crystal & symmetry & theory & elastic shear modulus [GPa] & E-modulus [GPa] \\
\hline
HgIn & R-3m & r2SCAN+rVV10 & 8 & 24 \\
triclinic Mo$_{4}$O$_{7}$F & P1 & r²SCAN & 111 & 288 \\
monoclinic Hg$_{2}$Ni$_{3}$TeO$_{8}$ & C2/m & r2SCAN+U & 23 & 63 \\
Zr2SnO2 & I4/mmm & r²SCAN & 45 & 122 \\
orthorhombic V$_{3}$B$_{8}$ & Fmmm & r²SCAN & 232 & 536 \\
orthorhombic SnGe$_{3}$B$_{12}$ & Ima2 & r²SCAN & 120 & 283 \\
Ti16Co13 & I-43m & r²SCAN & 50 & 136 \\
trigonal ZnBe$_{4}$Te$_{5}$ & P3m1 & r²SCAN & 37 & 92 \\
trigonal Li$_{4}$Ag$_{2}$PoTe$_{2}$ & P$\bar{3}$m1 & r2SCAN+D4 & 16 & 42 \\
rhombohedral Ag$_{2}$Sc$_{3}$AsTe$_{4}$ & R$\bar{3}$m & r2SCAN+rVV10 & 28 & 74 \\
tetragonal Cr$_{3}$N$_{2}$ & I4/mmm & r²SCAN & 146 & 347 \\
rhombohedral V$_{2}$Fe$_{4}$GeSi & R$\bar{3}$m & r²SCAN & 117 & 291 \\
Ag2ZnSiO4 & I-4 & r²SCAN & 15 & 43 \\
monoclinic RbBiMo$_{2}$O$_{8}$ & P2$_{1}$/c & r²SCAN & 22 & 56 \\
NiSb2O6 & P42/mnm & r2SCAN+U & 103 & 264 \\
tetragonal LaSnTe & P4/nmm & r2SCAN+rVV10 & 28 & 71 \\
cubic Nb$_{6}$PtAl & Pm$\bar{3}$ & r²SCAN & 85 & 223 \\
tetragonal Ti$_{8}$NbGa$_{2}$SbH$_{3}$ & P4/mmm & r²SCAN & 47 & 126 \\
tetragonal Re$_{2}$IrAl$_{2}$ & I4/mmm & PBEsol & 144 & 367 \\
GeSi3 & I-42d & r²SCAN & 66 & 160 \\
triclinic Fe$_{3}$CoSi$_{4}$ & P1 & r²SCAN & 139 & 347 \\
tetragonal Pd$_{4}$Cu$_{3}$H$_{3}$ & I4mm & r2SCAN+rVV10 & 46 & 126 \\
V$_{2}$SnC MAX phase & - & r²SCAN & 80 & 201 \\
monoclinic BaPbV$_{2}$O$_{7}$ & Cc & r2SCAN+rVV10 & 14 & 39 \\
Ti3O4 & Pnma & r²SCAN & 166 & 413 \\
monoclinic Sc$_{2}$S$_{3}$ & C2/m & r²SCAN & 39 & 96 \\
cubic Sr$_{7}$Ga$_{4}$Al$_{6}$Ge$_{36}$ & P23 & r²SCAN & 37 & 92 \\
trigonal NaErF$_{4}$ & P3 & r²SCAN & 49 & 125 \\
tetragonal AlSbO$_{4}$ & P$\bar{4}$2$_{1}$m & r²SCAN & 130 & 327 \\
tetragonal Li$_{2}$TeO$_{4}$ & P4$_{1}$22 & r²SCAN & 46 & 115 \\
Ti2VO6 & Pmn21 & r2SCAN+U & 102 & 259 \\
tetragonal VBO$_{4}$ & I$\bar{4}$ & r²SCAN & 25 & 52 \\